Calculated properties

MgSbBr6 in R-3m; r2SCAN+rVV10; average volume per atom: 39.2 Å3/atom